* ZrAc3K3S8 [R-3m, rhombohedral]: r2SCAN+rVV10 hole mass (in the ab plane) 2.5 m_e, hole mass (along c) 4.8 m_e
* BaTeO3 [P21/m]: r²SCAN hole mass (along a) 0.64 m_e, hole mass (along b) 6.0 m_e, hole mass (normal to the ab plane) 11 m_e
* C16H15NO5S [P-1, triclinic]: r2SCAN+rVV10 hole mass (at 24° from [1−1−1]) 5.7 m_e, hole mass (at 10° from [111]) 17 m_e, hole mass (at 21° from [01−1]) 33 m_e
* PdTlRbCl4 [Pmmm, orthorhombic]: r2SCAN+rVV10 hole mass (along c) 1.8 m_e, hole mass (along b) 1.9 m_e, hole mass (along a) 2.3 m_e
* HfMnSr2O6 [P4/mmm, tetragonal]: r2SCAN+U hole mass (in the ab plane) 1.6 m_e, hole mass (along c) 4.7 m_e
* C14H18N4O2S2Si [C2, monoclinic]: r2SCAN+rVV10 hole mass (at 2° from c) 1.6 m_e, hole mass (at 2° from the normal to the bc plane) 17 m_e, hole mass (along b) 27 m_e
* Ta2AcTlO7 [P4/mmm, tetragonal]: r²SCAN hole mass (in the ab plane) 1.5 m_e, hole mass (along c) 5.5 m_e
* Sr3Se3O8Cl2 [Pnma, orthorhombic]: r²SCAN hole mass (along b) 2.3 m_e
* C8H9N5O2S [P-1, triclinic]: r2SCAN+rVV10 hole mass (at 14° from [110]) 2.2 m_e, hole mass (at 11° from [01−1]) 13 m_e, hole mass (at 13° from [1−1−1]) 33 m_e
* Dy3Si2O6Cl5 [C2/m, monoclinic]: r²SCAN hole mass (along b) 3.1 m_e, hole mass (at 10° from c) 5.4 m_e, hole mass (at 10° from the normal to the bc plane) 14 m_e
* PtFeLiO4 [Imma, orthorhombic]: r2SCAN+U hole mass (along a) 0.76 m_e, hole mass (along c) 5.1 m_e, hole mass (along b) 6.8 m_e
* C5H5N9O6 [P-1]: r2SCAN+rVV10 hole mass (at 5° from [01−1]) 2.2 m_e, hole mass (at 33° from [111]) 26 m_e
* Ga3CuAs2Se2 [P-4m2, tetragonal]: r²SCAN hole mass (in the ab plane) 0.51 m_e, hole mass (along c) 0.87 m_e
* Rb3CaAs2O8 [C2/m, monoclinic]: r²SCAN hole mass (at 2° from a) 3.1 m_e, hole mass (along b) 3.8 m_e, hole mass (at 2° from the normal to the ab plane) 14 m_e
* V4CsSe8O24Cl [I4, tetragonal]: r2SCAN+U hole mass (in the ab plane) 22 m_e, hole mass (along c) 41 m_e
* Rb2HI [R-3m, rhombohedral]: r2SCAN+rVV10 hole mass (in the ab plane) 5.9 m_e, hole mass (along c) 32 m_e